First-principles data

| Formula | Space group | System | Functional | Result |
|---|---|---|---|---|
| Ge3C2S2 | P3 | Cl-on-S substitution (Cl_S) (3-fold site), 1 in 8 | PBEsol | density of states N(E) averaged over approximately EF ± 0.4 eV 0.240 states/eV per atom |
| PtSeTe | P3m1 | - | PBEsol | density of states N(E) averaged over approximately EF ± 0.2 eV 0.339 states/eV per atom |
| TiNbSi4 | Amm2 | - | PET-MAD-S 1.6 (machine-learned potential) | minimum optical phonon frequency ω_min at the Γ point (imaginary modes negative) 155.2 cm-1 |
| HfTiO4 | I-4m2 | (100) surface, 7.8 Å film | PBEsol | electron affinity χ 3.82 eV |